DFT results

chalcopyrite GaAs0.5Sb0.5 / HSE06 / ΔHf -0.34 eV atom⁻¹
At3La (Cmcm), sheet, 1 ML / r2SCAN+D4 / ΔHf -1.75 eV atom⁻¹
potassium lithium aluminum phosphide K2LiAlP2 (Ibam) / HSE06 (remark: doubtful: it includes the strain energy of another functional's geometry) / ΔHf -0.72 eV atom⁻¹
titanium zinc antimonide Ti8ZnSb2 (C2/m) / PET-MAD-S 1.6 (machine-learned potential) / ΔHf -0.29 eV atom⁻¹
HfZrTi2As2 (I4mm) / PBEsol / ΔHf -1.02 eV atom⁻¹
ordered Cd0.5Zn0.5PbAs2 (I-4) / r²SCAN / ΔHf -0.10 eV atom⁻¹
CaPb4Se4Te (I4/m) / SG4 (remark: doubtful: it includes the strain energy of another functional's geometry) / ΔHf -0.74 eV atom⁻¹
FeRh2S4 (Fd-3m) / PBEsol / ΔHf -0.53 eV atom⁻¹